Calculated properties

Calculations on the (100) Zn2GaAlAs2S2 surface (No. 6) with r2SCAN yield an E_surf of 0.5 J m⁻².
With LDA, we obtain for RbBaZrNbO6 (No. 216) a ρ_calc of 6.17 g/cm³ and an E_compound − E_competing phases of -1 meV per atom.
With r²SCAN+rVV10, we obtain for AgCuZnSiS4 (No. 82) a formation energy of -0.6 eV atom⁻¹.
Calculations on the (010) Mg17Sb4Te11 surface (No. 44) with r²SCAN+rVV10 yield an ionization energy of 5.3 eV.
With r2SCAN, we obtain for Cu5Hg2BeGe2Te10 (I-4) a formation energy of -0.2 eV atom⁻¹.
Calculations on Tl8Al4Si2Te3Se11 (No. 1) with r²SCAN+rVV10 yield a formation energy of -0.7 eV atom⁻¹.
Calculations on Cu5SeS2 (Cmc21) with r2SCAN yield a formation energy of -0.2 eV atom⁻¹.
With r2SCAN, we obtain for the (11-21) Sc2B3C surface (No. 191) an E_surf of 2.5 J m⁻².
Calculations on Sc5As4Se (Immm) with r²SCAN+rVV10 yield a total magnetic moment per atom of 0.0 μB per atom.
With r²SCAN+rVV10, we obtain for Cd3ZnTe4 (P-43m) a formation energy of -0.5 eV atom⁻¹.
With r²SCAN+rVV10, we obtain for Ba2PtHfO6 (No. 225) a formation energy of -2.8 eV atom⁻¹.
With r2SCAN, we obtain for Ti3IrO (No. 63) a ρ_calc of 8.71 g/cm³, an E_compound − E_competing phases of 0 meV per atom, a cohesive energy of 6.40 eV atom⁻¹ and a density of states at the Fermi energy of 0.66 per eV per atom.
Calculations on the (113) Mn2FePt5 surface (No. 123) with r2SCAN yield an E_surf of 1.9 J m⁻².
With r2SCAN, we obtain for the (40-1) HgCd3Ta4O14 surface (No. 12) an E_surf of 1.1 J m⁻².
Calculations on the (110) surface of NiFe2O4 (I-42d) with r2SCAN yield an E_surf of 1.6 J m⁻².
With r2SCAN, we obtain for Zr10NiSnSb4 (No. 97) a cell volume per atom of 22 Å3/atom.